Computed values

We ran PBE0-D3(BJ) on the gas-phase reaction SiPh(OMe)3 → SiPh(OMe)2 + OMe and found that its Si-O distance to the leaving ligand in the reactant is 1.638 Å, its total Wiberg-Mayer bond order to the leaving ligand is 0.75, its relaxed force constant of the bond that breaks is 462 N/m, its Bader charge on the leaving ligand in the reactant is -0.83 e and its electronic dissociation energy to unrelaxed fragments is 506 kJ/mol.
We ran PBE0-D3(BJ) on the gas-phase reaction SiMe3(OtBu) → SiMe3 + OtBu and found that its Si-O distance to the leaving ligand in the reactant is 1.648 Å, its total Wiberg-Mayer bond order to the leaving ligand is 0.79, its relaxed force constant of the bond that breaks is 435 N/m, its Bader charge on the leaving ligand in the reactant is -0.83 e and its electronic dissociation energy to unrelaxed fragments is 481 kJ/mol.